DFT results

β-HgS in F-43m, Re substituting for Hg, 1 in 16 by GGA-PBEsol -> calculated gap between filled and empty levels 0.000 eV
Ca₃Sn₂O₇ in Cmc2₁, no. 36, N_O center (next to 2 Ca and 2 Sn), 1/14 substitution by GGA-PBEsol -> calculated gap between filled and empty levels 0.654 eV
Cu2ZnSnS4 in Pmn21 by B3LYP -> calculated gap between filled and empty levels 1.512 eV
La₅NO₂S₄ in P1̄, no. 2, Si_N center, 1/4 substitution by HISS -> calculated gap between filled and empty levels 1.070 eV, net spin moment of the cell 1 μB, largest spin moment on one atom 0.412 μB
chalcopyrite CdSnP₂ in I4̄2d, no. 122, Pb_Cd center, 1/8 substitution by r2SCAN+SOC -> calculated gap between filled and empty levels 0.000 eV
Ga₆AlAs₄Sb₃ in Cm, no. 8, v_As⁰ center (site 1 of 4), simulation box of 42 atoms by r2SCAN meta-GGA -> calculated gap between filled and empty levels 0.000 eV
Cd3ZnS2Te2 in P3m1, neutral Cd-on-Te antisite (next to 4 Cd), 32-atom cell by CAM-B3LYP -> calculated gap between filled and empty levels 2.364 eV
PdCo₂Ta₄Se₁₂, Ta_Co⁰ center in a sheet, simulation box of 38 atoms by r2SCAN meta-GGA (remark: doubtful: the moment doesn't fit the electron count, so bands are partly filled on this k-mesh) -> calculated gap between filled and empty levels 0.000 eV
WMo₃SSe₇ in P3m1, no. 156, Bi_Mo center (site 1 of 3), 1/12 substitution by r2SCAN+rVV10 (remark: doubtful: the moment doesn't fit the electron count, so bands are partly filled on this k-mesh) -> calculated gap between filled and empty levels 0.000 eV
CdO in Pmmn, no. 59, v_O⁰ center (site 2 of 2), simulation box of 24 atoms by GGA-PBEsol -> calculated gap between filled and empty levels 0.046 eV
Ga₂AlP₃ in P3m1, no. 156, v_Al⁰ center (site 1 of 2), simulation box of 36 atoms by DFT-LDA -> calculated gap between filled and empty levels 0.000 eV
Ge₃Si₃N₈ in Cc, no. 9, v_N⁰ center (site 6 of 8), simulation box of 28 atoms by PBE0 -> calculated gap between filled and empty levels 2.049 eV, net spin moment of the cell 1 μB, largest spin moment on one atom 0.182 μB
wolframite-type NiMoO₄, Bi_Mo center, 1/8 substitution by DFT-LDA (remark: not the ground state) -> calculated gap between filled and empty levels 0.000 eV
In₃As₂Sb in Pmm2, no. 25, v_In⁰ center (site 3 of 4), simulation box of 24 atoms by rev-vdW-DF2 -> calculated gap between filled and empty levels 0.000 eV
Na₂AuCoO₄ in Amm2, no. 38, N_O center (5-fold site), 1/16 substitution by GGA-PBEsol (remark: not the ground state) -> calculated gap between filled and empty levels 0.000 eV
Rb₂MnHgCl₆ in R3̄, no. 148, v_Rb⁰ center, simulation box of 30 atoms by DFT-LDA (remark: not the ground state) -> calculated gap between filled and empty levels 0.000 eV